First-principles data

Task: estimate the r2SCAN+rVV10 result for Mg2AlSbN4 (space group I-4).
Answer: bulk elastic modulus 149 GPa

Q: What does DFT (PBEsol) give for TaNbGeSi3 (space group P4mm)?
A: The bulk elastic modulus is 180 GPa.

Task: estimate the r2SCAN+rVV10 result for half-Heusler FeZrTe.
Answer: bulk elastic modulus 152 GPa

Q: What does r2SCAN meta-GGA give for Ti3Ir2PtBe6 (space group Immm)?
A: The bulk elastic modulus is 196 GPa.